| formula | space group | system | functional | remark | result |
|---|---|---|---|---|---|
| 4H-SiC | P63mc | vacancy of Si next to a vacancy of Si, on the hexagonal site of Si and the quasi-cubic site of Si, net spin 6 μB at charge -2 and 5 μB at charge -3, in a metastable form at charge -2 and -3 | HISS | the same atoms are lower as another defect; the pair isn't bound at some charges; this method missed its lab check | triple acceptor level (-2/-3) above E$_v$ 3.00 eV; triple acceptor level (-2/-3) below E$_c$ 0.68 eV |
| amorphous indium gallium zinc oxide with an atomic ratio of In:Ga:Zn = 4:2:3 | - | Zn atom (bonded to 4 O and 1 H; to 4 O without the defect; 1.96 Å from the defect) at interstitial H (charge -1; as H on metal; nearest metals Ga at 1.6 Å, Zn at 2.0 Å, In at 2.7 Å, Zn at 3.0 Å and Zn at 3.3 Å) | r2SCAN | such values missed their lab check; a learned potential made the glass; usually not the lowest form at this charge | electric quadrupole interaction constant C_Q(⁶⁷Zn) -20.4 MHz; quadrupole asymmetry parameter η 0.41 |
| hydrogen interstitial defect in a-Ga-Zn-O, Ga/Zn = 1/1 | - | 162-atom supercell, sample 2 | r2SCAN + transition-state theory | a learned potential made the glass; the activation energy is too high, to judge by measurements | log10 of the defect diffusion coefficient in cm²/s at 100 °C, with the Fermi level at the CBM and trapping at charge -1 -16.1; log10 of the defect diffusion coefficient in cm²/s at 200 °C, with the Fermi level at the CBM and trapping at charge -1 -12.9; log10 of the defect diffusion coefficient in cm²/s at 300 °C, with the Fermi level at the CBM and trapping at charge -1 -10.9; log10 of the defect diffusion coefficient in cm²/s at 400 °C, with the Fermi level at the CBM and trapping at charge -1 -9.5 |
| a-SiO$_2$ with a surface OH coverage of 4.1 per nm² | - | reaction O-H* + Hf(MeCp)2Me(OMe) → O-Hf(MeCp)2Me* + MeOH (Hf(MeCp)2Me(OMe) = methoxo(methyl)bis(methylcyclopentadienyl)hafnium) at a full inhibitor layer of (dimethylamino)trimethylsilane (bound by SiMe3(NMe2) + H* → SiC3H9* + C2H7N; 2.8 per nm²), less one molecule per cell,, 1.45 nm² surface unit cell, gas-phase pressure of 10 Pa | transition-state theory on optB88-vdW//r2SCAN+rVV10 | not checked against measurements; an unconfirmed saddle; one patch of a glass that a learned potential made; the separated products may be too high; the slab has a lower form; with estimated vibrations | lg(r$_{net}$ / s⁻¹) per site, competing pathways excluded, T = 150 °C -1.0; lg(r$_{net}$ / s⁻¹) per site, competing pathways excluded, T = 250 °C -0.8; lg(r$_{net}$ / s⁻¹) per site, competing pathways excluded, T = 350 °C -0.9 |